DFT results

- Be2HgZn3S6 (C2): PET-MAD-S 1.6+D3(BJ) (machine-learned potential) bulk modulus 79 GPa
- AuCu2In4, (100) film, about 11 Å thick (on the ordered crystal's own axes), with Sn for the outermost In: vdW-DF2 work function 4.64 eV
- Li2CoGeS4 (Pc), neutral lithium antisite on the germanium site (Li_{Ge}), 32-atom cell, from the pure elements: SOGGA (remark: doubtful: it includes the strain energy of another functional's geometry) formation energy 1.43 eV
- Ba2CaF6(010) surface (Immm), 8.9 Å film: HISS (remark: doubtful: it includes the strain energy of another functional's geometry) surface energy 1.35 J/m²
- MnNi4Si6 (I-42m): DFT-HSE06 (remark: doubtful: it includes the strain energy of another functional's geometry) formation energy -0.26 eV per atom
- BeCu2GeTe4 (I-4), neutral germanium self-interstitial (Ge_{i}), 40-atom cell: r2SCAN0 (remark: doubtful) calculated widest gap near the Fermi level 1.387 eV
- 2H-MoSe2, vanadium on the molybdenum site, 25% V: rVV10 net spin moment of the cell 0.965 μB, largest spin moment on one atom 0.947 μB
- Pb3Ga3Ge2SbO14 (P321), Cu substituting for Pb, 1 in 6: LDA+U net spin moment of the cell 1 μB, largest spin moment on one atom 0.702 μB
- Zr2RuGe2(100) surface (P4/mbm), 6.4 Å film: DFT-PBEsol work function 4.06 eV
- BaPdGe3(100) surface (I4mm), 6.8 Å film: HSE12s density of states within about 0.2 eV of the Fermi level 0.406 states/eV per atom
- CrRh3(100) surface (I4/mmm), 3.7 Å film: DFT-PBEsol magnetic moment 0.17 μB per atom
- HfIr2In (I4/mmm): DFT-PBEsol density of states within about 0.2 eV of the Fermi level 0.228 states/eV per atom, mean Fermi velocity 8.751 10⁵ m/s, shear modulus (Hill average) 104.8 GPa, Young's modulus (Hill average) 271.8 GPa, elastic constant C11 321.2 GPa, elastic constant C12 159.9 GPa
- Ti2IrRhCo2Al2 (P-4m2): DFT-PBEsol density of states within about 0.4 eV of the Fermi level 0.579 states/eV per atom, spin polarisation near the Fermi level 30.12 %, largest spin moment on one atom 0.891 μB
- Y4CuSn8 (Pmm2), scandium on the yttrium site (Sc_{Y}) (site 3 of 4), 1 in 8: DFT-HSE06 substitution energy 0.61 eV
- Sc6Sb2As3Te (C2/m): r2SCAN+SOC density of states within about 0.4 eV of the Fermi level 0.279 states/eV per atom
- Mg3ScNi4(110) surface (P4/mmm), 8.7 Å film: DFT-HSE06 (remark: doubtful: it includes the strain energy of another functional's geometry) surface energy 1.26 J/m²
- Co3Ni(0001) surface (P63/mmc), 7.9 Å film: DFT-HSE06 (remark: doubtful: the cells may be in different spin or electronic states, so their differences needn't come from the stated change) magnetic moment 1.66 μB per atom
- RhCo2Ni(11-20) surface (P3m1), 3.8 Å film: DFT-HSE06 calculated band gap 0.00 eV
- K4CdBi2 (R-3m), neutral cadmium monovacancy (V_{Cd}), 28-atom cell, from the pure elements: DFT-PBEsol formation energy 0.92 eV
- TiCo2Si, (110) film, about 8 Å thick: DFT-PBEsol density of states within about 0.2 eV of the Fermi level 0.793 states/eV per atom, spin polarisation near the Fermi level 0.14 %
- In4PAsSb2 (P-4m2): MS0 calculated gap between filled and empty levels 0.000 eV
- SrTlSCl (R3m), neutral chlorine monovacancy (V_{Cl}), 28-atom cell: r2SCAN+rVV10 mean outward shift of the defect site's first shell of neighbours 0.008 Å, largest shift of a host atom 0.066 Å
- YAuIn (P-62m), (10-10) surface, 6.6 Å film: DFT-PBEsol (remark: doubtful) density of states within about 0.2 eV of the Fermi level 1.108 states/eV per atom
- CaBe2Ge2-type SrPd2Sb2(100) surface, 11.6 Å film: MS-B86bl work function 3.83 eV